| formula | space group | case | functional | remark | result |
|---|---|---|---|---|---|
| gaseous TaH | - | name: tantalum monohydride | B2GP-PLYP-D3(BJ)//ωB97X-D3(BJ) | not checked against measurements | vertical photodetachment energy of the anion 0.74 eV |
| amorphous In-Ga-Zn oxide (In:Ga:Zn = 5:1:6) | - | In atom (neighbours O at 2.02, 2.06, 2.14, 2.17 and 2.19 Å; nearest metal Ga at 3.07 Å; 2.64 Å from the defect) at an O vacancy (charge +1; the missing O was bonded to 1 In, 1 Ga and 2 Zn; nearest metals Ga at 1.7 Å, Zn at 1.8 Å, Zn at 2.0 Å, In at 2.6 Å and Zn at 3.3 Å) | HSE06 on r2SCAN geometries | not checked against measurements; a learned potential made the glass; this method's Ga and In couplings were 30 to 70% too small in two measured radicals; the isotropic part lacks core polarization; this form is never the stable one in HSE06 | isotropic hyperfine constant A_iso of ¹¹⁵In -38.6 MHz; smallest-magnitude principal value of the ¹¹⁵In hyperfine tensor -32.0 MHz; ¹¹⁵In hyperfine coupling tensor principal component (intermediate in magnitude) -40.9 MHz; largest-magnitude eigenvalue of the In-115 hyperfine matrix -42.9 MHz |
| Mo deposition on the Mo(110) surface by thermal ALD with MoH2Cp2/O2/NH3 cycles | - | doses: 10 Pa for 2 s then 100 Pa for 10 s then 100 Pa for 10 s, with 5 s purges | a mean-field microkinetic model on rev-vdW-DF2 (worse than guessing on published processes) | this model missed its lab check; the model has no sink for the precursor's carbon, so any that stays limits growth; saturation is unsure, as dense layers rebuild the surface; self-limited growth | net growth per cycle of molybdenum at a deposition temperature of 400 °C 1.5 atoms/nm² |
| CH2C* → CHC* + H* step on the Si-terminated RhSi(011) slab (MnP prototype, axes b < a < c) | - | - | RPBE//rev-vdW-DF2 | - | forward barrier E_a,fwd, referenced to the adsorbed reactant 1.29 eV |
| gas-phase ion-pair formation e⁻ + SiMeF3 → SiMeF2⁺ + F⁻ + e⁻ | - | - | B2GP-PLYP-D3(BJ)//ωB97X-D3(BJ) | not checked against measurements | thermodynamic energy threshold E_thr at 0 K 11.28 eV |
| amorphous SiO2 with 4.1×10¹⁴ OH/cm² | - | tris(cyclopentadienyl)lanthanum adsorbed, supercell area of 1.45 nm² | optB88-vdW//r2SCAN+rVV10 | not checked against measurements; one patch of a glass that a learned potential made; the slab has a lower form | adsorption energy of the intact molecule, negative when bound -1.75 eV |
| cubic Y2O3 | - | oxygen self-interstitial (O(i)), charge +1, spin 1/2, about C1 symmetry, nucleus: Y with 7 O at 2.18 to 2.33 Å, 2.31 Å from the atom with the most spin | PBEsol on HSE06 geometries | the isotropic part lacks core polarization | ⁸⁹Y isotropic hyperfine coupling constant 1.82 MHz; ⁸⁹Y uniaxial hyperfine constant (A∥ − a_iso)/2 0.09 MHz |
| amorphous Al2O3 with 7.2 OH per nm² | - | reaction O-H* + PH2(tBu) → O-PH(tBu)* + H2 (PH2(tBu) = (tert-butyl)phosphine), 1.11 nm² cell, gas at 10 Pa | transition-state theory on rev-vdW-DF2//r2SCAN+rVV10 | this method missed its lab check on sticking probabilities; a lower path may exist; one patch of a glass that a learned potential made; the slab has a lower form; with estimated vibrations | Arrhenius activation energy of the reaction from the adsorbed state at 250 °C 2.30 eV; log10[k(250 °C)/s⁻¹] for the adsorbed precursor state reacting -10.6; log10 of the rate constant of the reverse reaction in s⁻¹ at 250 °C -6.7; base-10 logarithm of the reactive sticking coefficient, 250 °C -20.7 |
| a-InGaZnO4 (low density, 5.24 g/cc) | - | H atom (of a hydroxyl; nearest O at 0.974 and 1.96 Å; its O has Ga at 2.00 Å (which has 5 O), In at 2.16 Å (5 O)) at interstitial H (charge -1; as a hydroxyl; nearest metals Ga at 2.5 Å, Ga at 2.7 Å, In at 2.7 Å, Ga at 3.3 Å and Zn at 3.3 Å) | HSE06 on r2SCAN geometries | such values missed their lab check, which had only other elements; a learned potential made the glass; metals trap two of the electrons, and in HSE06 such forms are almost never as stable as charge +1; includes a lasting rearrangement of the glass | ²H NMR quadrupolar coupling parameter C_Q 0.266 MHz; η (EFG) 0.06 |
| the reaction Ti(NH)I* → Ti(NH)* + I* on N/Ti-terminated TiN(100) | - | - | r2SCAN+rVV10//rev-vdW-DF2 | the same calculation in rev-vdW-DF2 missed its lab check; the top lies below the separated reactants or products | forward barrier E_a,fwd, referenced to the adsorbed reactant 1.39 eV |
| wurtzite AlN | P63mc | P on N's site, charge +1, spin 1/2, about C3v symmetry, nucleus: Al with 3 N at 1.85 to 1.88 Å and 1 P at 2.22 Å, 2.22 Å from the atom with the most spin, mean of 3 alike | DD-PBE0 on HSE06 geometries | the isotropic part lacks core polarization | a_iso(²⁷Al) -12.2 MHz; axial part b of the aluminum-27 hyperfine interaction (A∥ = A_iso + 2b) 1.56 MHz |
| MgO | - | defect pair of lithium on the magnesium site and a magnesium vacancy defect (Li(Mg)–Vac(Mg)), charge-state-specific ground-state geometry | HSEsol | not checked against measurements | relaxation volume ΔV_rel of the 0 charge state 3.9 Å3 |